Calculated properties

r²SCAN+rVV10 run on adsorbate-free Si(100) with tilted dimers in a p(2×2) arrangement, band of the antisymmetric deformation of CH3 bonded to Si (6 modes per cell) at the reacting site after the step SiMe3Cl → SiMe3* + Cl*, 1.2 nm² cell (remark: not checked against measurements; the product may have lower forms) finished: infrared intensity per cell for polarization perpendicular to the surface = 3.8 km/mol
rev-vdW-DF2 run on α-cristobalite SiO2(101) with a single-silanol density of 4.9 nm⁻², band of the O-H stretch of OH bonded to Hf and Zr (one mode per cell) at the reacting site after the step Zr-O-H* + Hf(NMe2)4 → Zr-O-Hf(NMe2)3* + HNMe2 (earlier: ZrCl4 binds at O-H and loses Cl as HCl, then H2O replaces the grafted group's Cl with OH, releasing HCl (three times)), 1.6 nm² cell (remark: not checked against measurements; the product may have lower forms) finished: infrared intensity per cell for polarization perpendicular to the surface = 1.1 km/mol
r²SCAN+rVV10 run on amorphous InGaZnO4 surface with 6.9 OH groups per nm², band of the Si-O stretch of O bonded to Ga and Si (mixed with the Ga-O stretch of O bonded to Ga and Si; one mode per cell) at the reacting site before the step O-H* + O-SiH3* → (O)2SiH2* + H2 (earlier: SiH3(NiPr2) binds at O-H and loses NiPr2 as HNiPr2), 1.2 nm² cell (remark: not checked against measurements; one small patch, and a learned potential made the glass) finished: infrared intensity per cell for polarization perpendicular to the surface = 29 km/mol
PBEsol run on hydroxylated m-HfO2(-111) (2.3 terminal OH and 2.3 μ-OH per nm²), band of the symmetric C-H stretch of CH2 bonded to C and Ga (one mode per cell) at the reacting site after the step O-H* + GaEt3 → O-GaEt2* + C2H6, 1.3 nm² cell (remark: not checked against measurements; the product may have lower forms) finished: infrared intensity per cell for polarization perpendicular to the surface = 0.1 km/mol
PBEsol run on NH2/NH-terminated β-Si3N4(10-10) (4.5 NH2 nm⁻², 4.5 NH nm⁻²), band of the scissor of NH2 bonded to Si (4 modes per cell) at the reacting site before the step N-H* + Hf(NMe2)4 → N-Hf(NMe2)3* + HNMe2, 1.3 nm² cell (remark: not checked against measurements) finished: infrared intensity per cell for polarization perpendicular to the surface = 71 km/mol
r²SCAN+rVV10 run on Rh(111) with no preadsorbed species, band of the N-H stretch of NH bonded to N and two Rh (one mode per cell) at the reacting site after the step N2H4 → NHNH2* + H* (N2H4 dissociates at a bond to H), 1.0 nm² cell (remark: not checked against measurements; the product may have lower forms) finished: infrared intensity per cell for polarization perpendicular to the surface = 4.1 km/mol